{"formula": "cubic Cu (copper)", "sg": "#225", "case": "brittle cleavage along a (111) sheet of Pb solutes occupying Cu lattice sites, 1 Pb per 4 primitive in-plane unit cells (planar density 4.52 × 10¹⁴ cm⁻²), electrically neutral cell, fracture plane between layers initially 2.06 Å apart", "xc": "r2SCAN+rVV10 on r2SCAN geometries", "remark": "not checked against measurements", "relaxed W_sep (total for the two surfaces) [J/m²]": 1.848}
{"formula": "cubic Al (aluminum)", "sg": "#225", "case": "brittle cleavage along a (111) sheet of Ta solutes occupying Al lattice sites, 1 Ta per 4 primitive in-plane unit cells (planar density 3.63 × 10¹⁴ cm⁻²), electrically neutral cell, fracture plane between layers initially 2.30 Å apart", "xc": "RPBE on rescaled r2SCAN geometries", "remark": "not checked against measurements", "relaxed W_sep (total for the two surfaces) [J/m²]": 1.764}